DFT results

Crystal  Symmetry  System  Method  Result
ordered W0.75Mo0.25O3  P4, No. 75  niobium substituting for tungsten (Nb_W) (site 1 of 3), 1/6 substitution  GGA-PBE  a 5.350 Å; cell length c 8.162 Å; average distance from the impurity site to the 5 nearest atoms 1.936 Å; ΔV/V (per-atom volumes) 2.730 %
VSnS4  P2/m, No. 10  -  PBE+D3(BJ)  average layer-to-layer distance 5.419 Å